DFT results

Crystal; Space group; Case; Method; Result
orthorhombic Si3 Y5; Fmmm; Ge_Si (10-fold site), 1 in every 12 substituted; GGA-PBEsol; near-Fermi-level density of states (DOS, window half-width ≈ 0.4 eV) 1.092 states/eV per atom
tetragonal Lu2 S1 Se1; P4/mmm; -; r2SCAN+D4+SOC; near-Fermi-level density of states (DOS, window half-width ≈ 0.4 eV) 0.402 states/eV per atom
orthorhombic Fe1 Si1 U1; Pnma; -; r2SCAN meta-GGA; near-Fermi-level density of states (DOS, window half-width ≈ 0.4 eV) 1.433 states/eV per atom
tetragonal Cr4 Ga1 S8 Zn1; I-4m2; neutral Zn_S (next to 3 Cr and 1 Zn), supercell of 28 atoms; r2SCAN meta-GGA; "near-Fermi-level density of states (DOS, window half-width ≈ 0.4 eV) 0.248 states/eV per atom; spin polarization near the Fermi level 36.07 %; net spin magnetic moment per cell 26.53 μ_B; maximum site-projected spin moment 3.313 μ_B"
tetragonal Sn1 Ti2 Zn1; P4/mmm; Al_Sn, 1 in every 8 substituted; HSE06 hybrid DFT; near-Fermi-level density of states (DOS, window half-width ≈ 0.4 eV) 0.515 states/eV per atom
tetragonal Hf1 In1 Ir2; I4/mmm; neutral In_Hf, supercell of 32 atoms; GGA-PBEsol; near-Fermi-level density of states (DOS, window half-width ≈ 0.4 eV) 0.257 states/eV per atom
SnGe8Si; R3m; In substituting for Ge (site 4 of 8), 1 in 24; vdW-DF3-opt2; near-Fermi-level density of states (DOS, window half-width ≈ 0.4 eV) 0.130 states/eV per atom
RhPt5Zn6; P2/m; neutral Zn vacancy (next to 6 Pt, 2 Rh and 4 Zn), 24-atom cell; GGA-PBEsol; near-Fermi-level density of states (DOS, window half-width ≈ 0.4 eV) 0.354 states/eV per atom
hexagonal Bi2 Rh1 Zr6; P-62m; -; TM; near-Fermi-level density of states (DOS, window half-width ≈ 0.4 eV) 0.838 states/eV per atom
tetragonal In1 Mg1 Pt2; P4/mmm; Pb_In, 1 in every 8 substituted; GGA-PBEsol; near-Fermi-level density of states (DOS, window half-width ≈ 0.4 eV) 0.308 states/eV per atom
tetragonal Ag1 Pd5 Si1; P4/mmm; Pt_Pd (12-fold site), 1 in every 20 substituted; GGA-PBEsol; near-Fermi-level density of states (DOS, window half-width ≈ 0.4 eV) 0.585 states/eV per atom
tetragonal Ba1 Ge2 Pd1 Rh1; I-4m2; neutral H_i, supercell of 25 atoms; GGA-PBEsol; near-Fermi-level density of states (DOS, window half-width ≈ 0.4 eV) 0.586 states/eV per atom
tetragonal Cu9 Ge1 Zn2; P4/mmm; -; HISS; near-Fermi-level density of states (DOS, window half-width ≈ 0.4 eV) 0.202 states/eV per atom
hexagonal Hf5 Si3; P63/mcm; Ga_Si, 1 in every 12 substituted; HSEsol; near-Fermi-level density of states (DOS, window half-width ≈ 0.4 eV) 0.342 states/eV per atom
HfZrMoN3; P-6m2; -; MS-B86bl; near-Fermi-level density of states (DOS, window half-width ≈ 0.4 eV) 0.524 states/eV per atom
tetragonal Ag1 Ti1 Zn6; P4/mmm; Mg_Ti, 1 in every 4 substituted; r2SCAN+SOC; near-Fermi-level density of states (DOS, window half-width ≈ 0.4 eV) 0.337 states/eV per atom